GGA-PBEsol run on MoTa7 (R-3m), neutral tantalum vacancy (VTa) (next to 14 Ta), 32-atom cell, Mo-rich finished: defect formation energy = 3.46 eV
GGA-PBEsol run on MoZr11Hf4C8N8 (Fmm2) finished: density of states within about 0.4 eV of the Fermi level = 0.269 states/eV per atom
rev-vdW-DF2 run on ordered W0.5Mo0.5S1.75Te0.25 (Pm), bismuth replacing molybdenum (BiMo) (next to 5 S and 1 Te), 1 in 4 (remark: doubtful) finished: net spin moment of the cell = 0.000 μB, largest spin moment on one atom = 0.000 μB
r²SCAN run on Cu3Sn (I4/mmm), (100) surface, 7.7 Å film finished: surface energy = 1.13 J/m2
r²SCAN run on Ni6Zn2N (Fm-3m), (111) surface, 4.2 Å film finished: mean distance to the nearest neighbour = 2.007 Å, distance between the film's outermost nuclei = 2.467 Å, shortest distance between two atoms = 1.846 Å
r²SCAN run on PdCs2H2 (I4/mmm) finished: volume = 27.1 Å³/atom
HSE run on Nb6WZn (I4/mmm), neutral W vacancy, 32-atom cell finished: density of states within about 0.4 eV of the Fermi level = 0.837 states/eV per atom
TM run on TaWS2Se2 (P3m1) finished: density of states within about 0.4 eV of the Fermi level = 0.358 states/eV per atom
r2SCAN+D3(BJ) run on Al2Ga3B3P8 (P222), neutral phosphorus vacancy (VP) (next to 1 B), 32-atom cell finished: net spin moment of the cell = 0.965 μB, largest spin moment on one atom = 0.152 μB
LDA run on In2Mg (P-62m) (remark: doubtful: it includes the strain energy of another functional's geometry) finished: energy of formation = -0.05 eV/atom
LDA run on (10-10)-oriented BiCs2F6 surface (P-3m1), 5.6 Å film (remark: doubtful: it includes the strain energy of another functional's geometry) finished: surface energy = 0.26 J/m2
r2SCAN+D4 run on Cu2CaS2 (P-3m1), arsenic replacing sulfur (AsS), 1 in 18 finished: computed widest gap near the Fermi level = 1.546 eV, computed gap between filled and empty levels = 0.000 eV